Computed values

| Crystal | Symmetry | Method | Long-wavelength index of refraction | Electronic dielectric constant | n(589 nm) | Zero-frequency electronic birefringence Δn(0) | Birefringence at 589 nm | νd |
|---|---|---|---|---|---|---|---|---|
| La3AsS6 | Cmc21 | r²SCAN+rVV10 shifted to the HSE06 gap | 2.50 | 6.23 | 2.69 | 0.008 | 0.055 | 8.1 |
| ZrGaTlCl₆ | P3̄1c | r²SCAN+rVV10 shifted to the HSE06 gap | 1.98 | 3.93 | 2.09 | 0.121 | 0.176 | 11 |